Calculations on PbSb2O6-type SrSb2O6 with a calculation of effective masses (r²SCAN on HSE06's structure, without spin-orbit coupling) yield an average hole effective mass of 5.31 mₑ, a DOS effective mass of electrons mde of 0.43 mₑ, an electron effective mass in the lightest direction of 0.38 mₑ, a largest principal value of the conduction-band effective mass tensor of 0.57 mₑ, an energy of the next band above the CBM at the same k-point, relative to the CBM of 3.08 eV and a hole density-of-states effective mass of 8.36 mₑ.